[PBEsol on HSE06 geometries] rutile TiO₂, cobalt at the titanium position (Co_Ti), charge +2, spin 3/2, about Cs symmetry, nucleus: Ti with 6 O at 1.82 to 2.17 Å, 2.17 Å from the atom with the most spin (remark: hardly checked against measurements for such a metal; a lower, rearranged state exists): isotropic ⁴⁷Ti hyperfine coupling a = 1.07 MHz, axial ⁴⁷Ti hyperfine coupling b (A∥ = a + 2b) = -0.07 MHz
[r2SCAN on HSE06 geometries] monoclinic HfO2 in P21/c, Ca on Hf's site next to Ti on Hf's site, charge -1, spin 1/2, about C1 symmetry, nucleus: Ti with 6 O at 1.84 to 2.16 Å, part of the defect, 2.78 Å from the atom with the most spin (remark: transition-metal guests' couplings missed their lab check; this charge is never the stable one; in a test radical the isotropic part was over 25% off the all-electron value): isotropic ⁴⁷Ti hyperfine coupling a = 3.02 MHz, axial ⁴⁷Ti hyperfine coupling b (A∥ = a + 2b) = 0.11 MHz
[PBEsol on HSE06 geometries] tetragonal SrTiO3 in I4/mcm, Cr on Ti's site, charge -1, spin 3/2, about C1 symmetry, nucleus: Ti with 6 O at 1.91 to 2.02 Å, 3.88 Å from the atom with the most spin, mean of 3 alike (remark: hardly checked against measurements for such a metal; some of the distortion may be the host's own; its structure isn't quite that of the measured centre): isotropic ⁴⁷Ti hyperfine coupling a = 1.17 MHz, axial ⁴⁷Ti hyperfine coupling b (A∥ = a + 2b) = -0.06 MHz
[PBEsol on HSE06 geometries] hafnon (HfSiO₄), vacancy-titanium pair (v_Si–Ti_Hf), charge -3, spin 1/2, about Cs symmetry, nucleus: Ti with 6 O at 1.75 to 2.39 Å, part of the defect, 3.73 Å from the atom with the most spin (remark: transition-metal guests' couplings missed their lab check): isotropic ⁴⁷Ti hyperfine coupling a = 0.03 MHz, axial ⁴⁷Ti hyperfine coupling b (A∥ = a + 2b) = -0.14 MHz